compound	system	method	remark	result
surface reaction SiO_ads → O_ads + Si_ads on the mixed Ni–Si termination of NiSi(111)	-	r2SCAN+rVV10//rev-vdW-DF2	not checked against measurements	ΔEr (each adsorbed species calculated separately) -0.12 eV
the reaction 2 NH* → NH2* + N* on Mo/N-terminated β-Mo2N(001)	-	optB88-vdW//rev-vdW-DF2	not checked against measurements	ΔEr (each adsorbed species calculated separately) 0.20 eV
SiH3N(CH3)2* → N(CH3)2* + SiH3* reaction on silicon-terminated IrSi(011) (axes b < a < c)	-	optB88-vdW//rev-vdW-DF2	not checked against measurements; a pose with a barely broken bond is lower	ΔEr (each adsorbed species calculated separately) -0.69 eV
amorphous MoO3 with 4.1 OH per nm² (a model of molybdenum's native oxide)	reaction Hf(NMe2)4 → Hf(NMe2)3* + NMe2* (Hf(NMe2)4 = tetrakis(dimethylamido)hafnium), 1.46 nm² cell	rev-vdW-DF2//r2SCAN+rVV10	not checked against measurements; one patch of a glass that a learned potential made	final-state energy with products adsorbed, relative to reactants at infinite separation -2.74 eV
clean W(110)	reaction WCl5 → WCl4* + Cl* at a full inhibitor layer of aniline (bound by aniline → C6H6N* + ½ H2; 2.0 per nm²), 1.48 nm² supercell	optB88-vdW//r2SCAN+rVV10	not checked against measurements; the inhibitors move aside, over an unknown barrier	final-state energy with products adsorbed, relative to reactants at infinite separation -4.30 eV
the reaction Si2Cl6* → 2 SiCl3* on Si-terminated TaSi2(10-12)	-	rev-vdW-DF2	not checked against measurements	ΔEr (each adsorbed species calculated separately) -1.31 eV
reaction IrCp(CO)2* + O* → Ir(cyclo[CCHCHCHCH])(CO)2* + OH* on Ir(211)	-	optB88-vdW//rev-vdW-DF2	this method puts whole depositions too far uphill; a pose with a barely broken bond is lower	ΔEr (each adsorbed species calculated separately) -0.39 eV
reaction acac* → CH3CCHC(CH3)O* + O* on Al-terminated RuAl(100)	acac: acetylacetonate	r2SCAN+rVV10//rev-vdW-DF2	not checked against measurements	ΔEr (each adsorbed species calculated separately) 0.04 eV
splitting of SiH2N(CH3)2* into co-products N(CH3)2* and SiH2* on the (110) face of molybdenum	-	r2SCAN+rVV10//rev-vdW-DF2	not checked against measurements	ΔEr (each adsorbed species calculated separately) -0.35 eV
Ge-terminated Si(001)-(2×1), clean apart from the reaction site, with Ge as the top atomic layer	reaction Cl* + H* → HCl(g) (recombinative desorption) at neighbouring atoms of two dimers in one row (Ge-Cl and Ge-H), 2.36 nm² surface cell	HSE06-D3(BJ)//r2SCAN+rVV10	not checked against measurements	net reaction energy to the desorbed, separated products 1.71 eV; ΔE_rxn (adsorbed products, before desorption) 1.27 eV; energy cost of desorbing the gaseous product from the surface 0.44 eV
reaction Ru(hfac)* + O* → Ru* + CF3C(O)2CHC(CF3)O* on Ru(0001)	hfac: hexafluoroacetylacetonate	rev-vdW-DF2	this method puts whole depositions too far uphill	ΔEr (each adsorbed species calculated separately) 1.07 eV
otherwise clean Ge(001)-2×1, strained by −1.5% in its plane	reaction SiH2* → SiH* + H* (decomposition of an adsorbed fragment; the group's H moves to a surface Ge atom that is two bonds from its site) bridging the two atoms of one dimer (Ge and Ge), 2.48 nm² cell	RPBE//r2SCAN+rVV10	not checked against measurements	energy of the products relative to the reactants 0.35 eV
CH3CH2CH2CH3* dissociation to CH3CH2CH2CH2* + H* on the Al3Sc(111) surface exposing both Al and Sc	-	optB88-vdW//rev-vdW-DF2	not checked against measurements	ΔEr (each adsorbed species calculated separately) 0.10 eV
elementary step AlF2* + * → AlF* + F* on Rh(111)	-	r2SCAN+rVV10//rev-vdW-DF2	this method puts whole depositions too far uphill; the slab's lower magnetic state isn't used	ΔEr (each adsorbed species calculated separately) 1.01 eV
dried a-SiO2 substrate with strained Si exposed at the surface and free OH at 1.4 groups/nm²	reaction PH3 → PH2* + H* (with the H going to the surface's O, opening one of the surface's Si-O bonds), 1.45 nm² supercell	HSE06-D3(BJ)//r2SCAN+rVV10	not checked against measurements; one patch of a glass that a learned potential made; the slab has a lower form	final-state energy with products adsorbed, relative to reactants at infinite separation -1.31 eV
a-Si:H (10% H, H12Si108 cell)	reaction Si-Si + H2 → Si-H + H-Si of one molecule with one Si-Si bond, one typical bond, r = 2.36 Å, CN = 4 for the attacked Si and 4 for the leaving Si, all neighbors Si, leaving-atom angles to the bond 88°/102°/111°	rev-vdW-DF2 on r2SCAN+rVV10 geometries	the same calculation in r2SCAN+rVV10 missed its lab check on reaction energies; a learned potential made the glass; other bonds change too; some cells of the glass have a lower form	ΔEr with respect to the isolated gas molecule and the empty glass host (exothermic if < 0) 0.90 eV
the reaction CH3NC(CH3)NCH2* → CH3NC(CH3)NCH* + H* on Co/Si-terminated CoSi(100)	-	r2SCAN+rVV10//rev-vdW-DF2	not checked against measurements; the slab's lower magnetic state isn't used	ΔEr (each adsorbed species calculated separately) 0.45 eV
the reaction Al(CH3CH(CH2)CH3)3Cl* → Al(CH3CH(CH2)CH3)3* + Cl* on Al/Co-terminated CoAl(110)	-	RPBE//rev-vdW-DF2	this method puts whole depositions too far uphill	ΔEr (each adsorbed species calculated separately) -0.32 eV
fluorine-covered silicon (111) surface	reaction H(g) + F* → HF(g) (abstraction by a radical) at a surface Si atom, 1.15 nm² surface cell	r2SCAN+rVV10	not checked against measurements	E_rxn (separated products vs. separated reactants) -0.24 eV
SiH2F2* → SiHF2* + H* on the Si-terminated tetragonal MoSi2(112) surface	-	rev-vdW-DF2	not checked against measurements	ΔEr (each adsorbed species calculated separately) -1.02 eV
elementary step CH3CH2CH2CH3* + * → CH3CH2CH2CH2* + H* on Ni(111)	-	optB88-vdW//rev-vdW-DF2	not checked against measurements	ΔEr (each adsorbed species calculated separately) 0.30 eV
clean Cu(111)	reaction SiMe3(NHSiMe3) → SiMe3* + NHSiMe3* (SiMe3(NHSiMe3) = hexamethyldisilazane), 0.88 nm² supercell	rev-vdW-DF2//r2SCAN+rVV10	not checked against measurements	final-state energy with products adsorbed, relative to reactants at infinite separation -0.17 eV
reaction Ta(N(CH3)2)2(NH2)* → Ta(HN(CH3)2)(N(CH3)2)(NH)* on N-terminated ε-TaN(10-11)	-	optB88-vdW//rev-vdW-DF2	this method puts whole depositions too far uphill	ΔEr (each adsorbed species calculated separately) -0.14 eV
NbF5* + SiH3* → NbF4* + SiH3F* on NbSi2(10-12) (Si termination)	-	rev-vdW-DF2	this method puts whole depositions too far uphill	ΔEr (each adsorbed species calculated separately) -0.64 eV